Q: What does rVV10 give for hexagonal germanium diselenide [#186] ((0001) plane strained biaxially by -4.5%) (remark: without LO-TO splitting)?
A: The highest optical phonon frequency at Γ is 244 cm^-1.

Q: What does DFT-PBEsol give for Ba2Ag5SbSe5S [Cm] (remark: without LO-TO splitting)?
A: The highest optical phonon frequency at Γ is 234 cm^-1.

Task: estimate the DFT-PBEsol result for rhombohedral In<sub>4</sub>GaSb<sub>3</sub>As<sub>2</sub> [#160] (remark: without LO-TO splitting).
Answer: highest optical phonon frequency at Γ 237 cm^-1

Q: What does DFT-PBEsol give for orthorhombic Al<sub>3</sub>PAsSb [#21] (-3% axial strain in the [010] direction) (remark: without LO-TO splitting)?
A: The highest optical phonon frequency at Γ is 395 cm^-1.

Q: What does HSE06+D3 give for As2Se3 [P-3m1] (remark: without LO-TO splitting)?
A: The highest optical phonon frequency at Γ is 270 cm^-1.

Task: estimate the DFT-PBEsol result for orthorhombic radium gold fluoride RaAu<sub>2</sub>F<sub>6</sub> [#71] (remark: without LO-TO splitting).
Answer: highest optical phonon frequency at Γ 523 cm^-1

Task: estimate the DFT-HSE06 result for cubic intermetallic YGdAl<sub>4</sub> [#216] (remark: without LO-TO splitting).
Answer: highest optical phonon frequency at Γ 382 cm^-1

Task: estimate the r²SCAN+D3(BJ) result for monoclinic Au<sub>2</sub>Br<sub>3</sub>Cl [#6] (remark: without LO-TO splitting).
Answer: highest optical phonon frequency at Γ 235 cm^-1

Task: estimate the DFT-HSE06 result for tetragonal intermetallic Co<sub>4</sub>PtAl<sub>5</sub> [#123] (remark: without LO-TO splitting).
Answer: highest optical phonon frequency at Γ 443 cm^-1

Task: estimate the DFT-PBEsol result for orthorhombic palladium cobalt nickel germanide Pd<sub>2</sub>Co<sub>5</sub>NiGe<sub>4</sub> [#42] (remark: without LO-TO splitting).
Answer: highest optical phonon frequency at Γ 340 cm^-1

Task: estimate the r²SCAN+D3(BJ) result for trigonal TaSn<sub>3</sub>S<sub>4</sub>Se<sub>4</sub> [#156] (remark: without LO-TO splitting).
Answer: highest optical phonon frequency at Γ 368 cm^-1

Task: estimate the DFT-r2SCAN result for Sn3Ge2Si [Imm2] (remark: without LO-TO splitting).
Answer: highest optical phonon frequency at Γ 371 cm^-1

Q: What does DFT-r2SCAN give for Ti2InN [R3m] (remark: without LO-TO splitting)?
A: The highest optical phonon frequency at Γ is 570 cm^-1.

Task: estimate the DFT-r2SCAN result for rhombohedral indium gallium aluminum antimonide InGa<sub>3</sub>Al<sub>4</sub>Sb<sub>8</sub> [#160] (remark: without LO-TO splitting).
Answer: highest optical phonon frequency at Γ 329 cm^-1

Q: What does DFT-HSE06 give for tetragonal intermetallic SrZrAu<sub>2</sub> [#123] (remark: without LO-TO splitting)?
A: The highest optical phonon frequency at Γ is 147 cm^-1.

Q: What does LDA+U give for Li2TeF6 [P-31m] (remark: without LO-TO splitting)?
A: The highest optical phonon frequency at Γ is 519 cm^-1.